Calculations on MgRb2Te2 (space group Ibam, No. 72) with r²SCAN+rVV10 (remark: without LO-TO splitting) yield a highest-frequency Γ mode without LO–TO splitting of 287 cm^-1. With r²SCAN, we obtain for Zr2YLaO7 (space group Imma, No. 74) (remark: has imaginary modes; without LO-TO splitting) a highest-frequency Γ mode without LO–TO splitting of 763 cm^-1. Calculations on Sn2BaO3 (space group C2/c, No. 15) with r²SCAN (remark: without LO-TO splitting) yield a highest-frequency Γ mode without LO–TO splitting of 635 cm^-1. With r²SCAN, we obtain for Heusler InAg2Dy (remark: without LO-TO splitting) a highest-frequency Γ mode without LO–TO splitting of 129 cm^-1. With r²SCAN, we obtain for pyrochlore samarium stannate (remark: without LO-TO splitting) a highest-frequency Γ mode without LO–TO splitting of 725 cm^-1. Calculations on rocksalt dysprosium monoarsenide with r²SCAN (remark: without LO-TO splitting) yield a highest-frequency Γ mode without LO–TO splitting of 158 cm^-1. With r²SCAN, we obtain for Cu4Sc3Si4 (space group Immm, No. 71) (remark: without LO-TO splitting) a highest-frequency Γ mode without LO–TO splitting of 414 cm^-1. With r²SCAN+rVV10, we obtain for AlPbCa2F9 (space group P-1, No. 2) (remark: without LO-TO splitting) a highest-frequency Γ mode without LO–TO splitting of 665 cm^-1. Calculations on MnRbAs (space group P4/nmm, No. 129) with r²SCAN+rVV10 (remark: without LO-TO splitting) yield a highest-frequency Γ mode without LO–TO splitting of 226 cm^-1. With r²SCAN, we obtain for NTP (space group R-3c, No. 167) (remark: without LO-TO splitting) a highest-frequency Γ mode without LO–TO splitting of 1217 cm^-1. With r²SCAN+U+rVV10, we obtain for Fe3O16P2 (space group P-1, No. 2) (remark: has imaginary modes; without LO-TO splitting) a highest-frequency Γ mode without LO–TO splitting of 1605 cm^-1. Calculations on MoZr2Ba3O9 (space group C2/m, No. 12) with r²SCAN+U (remark: without LO-TO splitting) yield a highest-frequency Γ mode without LO–TO splitting of 784 cm^-1.